1. trigonal Al2Ga3Y (P-3m1), (11-20) slab, thickness t = 11.3 Å: v2-sregTM E_vac − EF 4.11 eV
2. Au4Ag3Sn2 (C2/m), (100) surface, 4.4 Å film: DFT (r2SCAN) E_vac − EF 4.01 eV